DFT results

Within r2SCAN, AgSScTe [Pmm2] (remark: doubtful: the gap is so narrow that the bands may be inverted) is found to have a mean electron mass of 0.49 m_e.
cubic Cl6K2Te [Fm-3m] was studied in r2SCAN, where its mean electron mass equals 0.56 m_e.
Within r2SCAN, AlGaInP3 [Cm] (remark: doubtful) is found to have a mean electron mass of 0.36 m_e.
Within r2SCAN, cubic perovskite AlLaO3 (+2% biaxial strain parallel to (111), zero out-of-plane strain) is found to have a mean electron mass of 0.58 m_e.
Al2BiLaO6 [P42/mcm] was studied in LAK, where its mean electron mass equals 0.50 m_e.
Within r2SCAN, GeHfO8Si2 [P3m1] is found to have a mean electron mass of 0.67 m_e.
AlGa5N6 [R3] was studied in PBE, where its mean electron mass equals 0.20 m_e.
Within LDA, elpasolite Cs2F6InK [Fm-3m] (shear strain of +3% between the [110] and [001] directions) is found to have a mean electron mass of 0.67 m_e.